First-principles data

Compound, Space group, Case, Method, Remark, Result
HfZrO4, Pc, "Ga on Hf's site next to Ta on Hf's site, an ordered alloy, in its lowest form at each charge", r2SCAN, the supercell may bias an open shell's anisotropy; not checked against measurements, "∂E^f/∂ε_biax, (001) plane, tensile ε > 0, q = -1, EF = VBM 30 meV/%; dE_f/dε (uniaxial stress ∥ [100], tensile ε > 0, q = -1, EF = E_VBM) 11 meV/%"
diamond-cubic Ge, Fd-3m, "P on Ge's site next to a vacancy of Ge, at the measured lattice, charge -2, spin 1/2, about Cs symmetry, nucleus: Ge with 3 Ge at 2.48 to 2.53 Å, with the most spin, mean of 2 alike", DD-PBE0 on HSE06 geometries, probably depends on the cell's size; sensitive to the k-mesh; the isotropic part lacks core polarization, isotropic ⁷³Ge hyperfine constant -145 MHz; b(⁷³Ge) (hyperfine tensor with A∥ = a + 2b) -5.02 MHz
silicon carbide (SiC), P6_3mc, "Be_Si at the C-core 90° Shockley partial in the basal plane, 4H polytype, Burgers vector 1/3⟨1-100⟩, line along ⟨11-20⟩, glide plane (0001), core structure: glide set, with the double-period reconstruction, one defect per 12.3 Å of line", HSE06 on r2SCAN geometries, the same calculation in r2SCAN missed its lab check in Si, "defect–dislocation interaction energy, attraction counted as positive, Fermi energy 0.49 eV above the valence band edge 1.77 eV; defect–dislocation interaction energy, attraction counted as positive, Fermi energy 2.91 eV above the valence band edge 0.16 eV"
non-crystalline In-Ga oxide of metal composition In:Ga = 1:2, -, "Ga atom (with a share of the trapped electrons; neighbours O at 1.85, 1.90 and 1.96 Å; nearest metal In at 2.70 Å; 1.51 Å from the defect) at an O vacancy (charge 0; the missing O was bonded to 1 In and 2 Ga; nearest metals Ga at 1.5 Å, In at 1.9 Å, Ga at 2.4 Å, In at 3.2 Å and Ga at 3.6 Å)", r2SCAN, a learned potential made the glass, "change in atomic-sphere s occupancy Δns (same atom, with the defect minus without) 0.07"
"reaction in which HF, acting with the H3O⁺ cation, splits the Al–O bond of Al(OH)2(H2O)–OSi(OH)3 (a cluster model of aluminum silicate) in water", -, "3 additional explicit water molecules, 1 M preassociated etchant, incoming ligand binds to the metal first", ωB97M-V/SMD//B3LYP-D4, "this method missed its lab check; includes the metal's uptake of water; the metal may hold too few waters; forms with a further bridge, which can be much lower, were left out", Eel(product complex) − Eel(separated reactants) -158.5 kJ/mol
zirconium diboride (ZrB2), P6/mmm, "solute Be atoms, Δμi ≤ 0 and vacancy E_f ≥ 0 as the only bounds on the rich limits, no limits from other compounds", optB86b-vdW on r2SCAN geometries, the same calculation in r2SCAN missed its lab check; may not be converged with the cell's size; this route is in doubt, "equilibrium activation energy Q for diffusion via Zr vacancies in the Zr-rich limit, measured from its lowest-energy site 14.81 eV; activation energy for Zr-vacancy-mediated diffusion at equilibrium under B-rich conditions, referenced to the most stable site 6.91 eV"
rutile GeO2 (P42/mnm) doped with Sb on 6.25% of the Ge sites (2.2×10²¹ cm⁻³), -, "periodic neutral impurities, r2SCAN lattice of the undoped host, spin-orbit coupling neglected", r2SCAN, not checked against measurements, EF − EC (undoped host with the same number of electrons in jellium) 1.572 eV
a shorted capacitor of wurtzite Al0.67Sc0.33N (0001) on Mo(110) and under W(110), -, "8 cation planes thick, ordered alloy with zigzag chains of the rarer cation, bcc Mo and bcc W strained to fit the film, abrupt single-domain model, polarized toward the top interface", r2SCAN+rVV10, not checked against measurements, mid-film out-of-plane polarization as a fraction of the bulk value 103 %